Simulation summary

crystal & method & Si-Cl distance (reacting bond in the first reactant) [Å] & Si-Cl Mayer bond order (reacting bond in the first reactant) & Hirshfeld charge on the Si in the first reactant [e] & Ge-H distance (reacting bond in the second reactant) [Å] & Ge-H Mayer bond order (reacting bond in the second reactant) & Hirshfeld charge on the Ge in the second reactant [e] \\
\hline
ligand redistribution SiHCl3(g) + GeH4(g) → SiH2Cl2(g) + GeH3Cl(g) & ωB97X-D3(BJ) & 2.03 & 1.22 & 0.35 & 1.53 & 0.96 & 0.24 \\